Y4Ir3Pd (P4/mmm), 193Ir Mössbauer spectrum; r²SCAN; mean isomer shift δ with respect to metallic iridium: 1.62 mm/s
Cr4Rh2Ir3 (C2/m, No. 12), 193Ir Mössbauer resonance; r²SCAN; mean isomer shift δ with respect to metallic iridium: 1.12 mm/s
TaIrGa (P-62m), 193Ir Mössbauer spectrum; r²SCAN; mean isomer shift δ with respect to metallic iridium: 0.49 mm/s
Sc2Ir3Al (Cmmm, No. 65), 193Ir Mössbauer resonance; r²SCAN; mean isomer shift δ with respect to metallic iridium: 0.40 mm/s
YIr2Ga2 (P4/nmm), 193Ir Mössbauer spectrum; r²SCAN; mean isomer shift δ with respect to metallic iridium: 0.50 mm/s
Y2Fe2Ir3B4 (Fmmm, No. 69), 193Ir Mössbauer resonance; r²SCAN; mean isomer shift δ with respect to metallic iridium: 1.06 mm/s
Hf3Ir7Si4 (C2/m), 193Ir Mössbauer spectrum; r²SCAN; mean isomer shift δ with respect to metallic iridium: 0.13 mm/s
Y4Ir3Ag (R-3m), 193Ir Mössbauer spectrum; r²SCAN; mean isomer shift δ with respect to metallic iridium: 1.66 mm/s
Sr11Ir4O24 (I41/a, No. 88), 193Ir Mössbauer resonance; r²SCAN; mean isomer shift δ with respect to metallic iridium: 1.39 mm/s
TiIr3Ga2 (P4/mmm, No. 123), 193Ir Mössbauer resonance; r²SCAN; mean isomer shift δ with respect to metallic iridium: -0.19 mm/s
Hf2Ir3In2 (R-3m, No. 166), 193Ir Mössbauer resonance; r²SCAN; mean isomer shift δ with respect to metallic iridium: 0.38 mm/s
Sr2Ir4GaGe3 (P-4m2, No. 115), 193Ir Mössbauer resonance; r²SCAN; mean isomer shift δ with respect to metallic iridium: 0.21 mm/s
Y5ZrIr6 (Cmmm, No. 65), 193Ir Mössbauer resonance; r²SCAN; mean isomer shift δ with respect to metallic iridium: 1.36 mm/s
Y3Zr7Ir4 (C2/m, No. 12), 193Ir Mössbauer resonance; r²SCAN; mean isomer shift δ with respect to metallic iridium: 2.39 mm/s
ordered LaIr2As0.5P1.5 (P-4m2, No. 115), 193Ir Mössbauer resonance; r²SCAN; mean isomer shift δ with respect to metallic iridium: -0.35 mm/s
Ca3Ir4Al7 (C2/m, No. 12), 193Ir Mössbauer resonance; r²SCAN; mean isomer shift δ with respect to metallic iridium: 1.45 mm/s